{"formula": "BaLu2O4", "sg": "Pnma", "case": "at 600 K", "xc": "DFT (r2SCAN)", "lattice thermal conductivity (a) [W/(m K)]": 2.8, "lattice thermal conductivity (b) [W/(m K)]": 5.2, "lattice thermal conductivity (c) [W/(m K)]": 2.5}
{"formula": "cubic Cu₂HfIn", "sg": "No. 225", "xc": "PBEsol + spin-orbit coupling", "phonon energy below which half of the resistivity at 77 K lies [meV]": 9.6}
{"formula": "rhombohedral Na₈UO₆", "sg": "No. 148", "case": "temperature: 600 K", "xc": "r2SCAN+rVV10", "lattice thermal conductivity within one 100 nm grain (a) [W/(m K)]": 2.2, "lattice thermal conductivity within one 100 nm grain (b) [W/(m K)]": 2.2, "lattice thermal conductivity within one 100 nm grain (c) [W/(m K)]": 0.66}
{"formula": "orthorhombic Zr₃WN₆", "sg": "No. 36", "case": "valence-band holes", "xc": "r2SCAN + spin-orbit coupling", "highest power factor over relaxation time (300 K) [×10¹⁰ W/(m K² s)]": 12, "highest power factor over relaxation time (600 K) [×10¹⁰ W/(m K² s)]": 22, "highest power factor over relaxation time (900 K) [×10¹⁰ W/(m K² s)]": 30}